Compound, Space group, System, Method, Result
Y2Sc2CdIn11, Cm, close pair, r2SCAN meta-GGA, shortest Cd–Cd distance 3.186 angstrom
Cr3Si-type Mo3Sn, -, "Lu-for-Sn substitution (Lu_Sn), 1 out of 8", r2SCAN meta-GGA, substitution energy 1.13 eV